Au-197 Mossbauer data on tetragonal Au1 Ba4 (#141) was studied in r2SCAN, where its quadrupolar splitting for Au equals -3.58 mm/s, its principal EFG component Vzz at the Au site equals -33.7 ×10²¹ V/m² and its electric field gradient asymmetry η at the gold nucleus equals 0.00.
amorphous Co75B18Hf7 was studied in r2SCAN (remark: a learned potential made the glass; the density missed its lab check), where its mean coordination by solid-angle shells equals 12.180 and its mean bond length by solid-angle shells equals 2.459 Å.